r2SCAN gives SrY4Al5 (P4/mmm) a real dielectric function ε1(633 nm) of -2.8 and an imaginary part of the dielectric constant at a wavelength of 633 nm of 27.
r2SCAN gives NiRuP6 (C2/m) a real dielectric function ε1(633 nm) of 20 and an imaginary part of the dielectric constant at a wavelength of 633 nm of 15.
r2SCAN predicts that intermetallic Cu₂Au₂Ga (#15) has a real dielectric function ε1(633 nm) of -17 and an imaginary part of the dielectric constant at a wavelength of 633 nm of 11.
r2SCAN predicts that intermetallic TiV₆Mn₂ (#12) has a real dielectric function ε1(633 nm) of 3.6 and an imaginary part of the dielectric constant at a wavelength of 633 nm of 34.
r²SCAN+rVV10 predicts that the scandium bismuth telluride Sc₂BiTe (#57) has a real dielectric function ε1(633 nm) of 8.4 and an imaginary part of the dielectric constant at a wavelength of 633 nm of 10.
r2SCAN gives the scandium rhodium platinum silicide Sc₂RhPt₃Si₄ (#115) a real dielectric function ε1(633 nm) of 3.7 and an imaginary part of the dielectric constant at a wavelength of 633 nm of 15.
r²SCAN+rVV10 gives Bi₂Y₄SbAs (#10) a real dielectric function ε1(633 nm) of 8.1 and an imaginary part of the dielectric constant at a wavelength of 633 nm of 11.
r2SCAN predicts that intermetallic MgNi₂Ga (#225) has a real dielectric function ε1(633 nm) of -4.1 and an imaginary part of the dielectric constant at a wavelength of 633 nm of 11.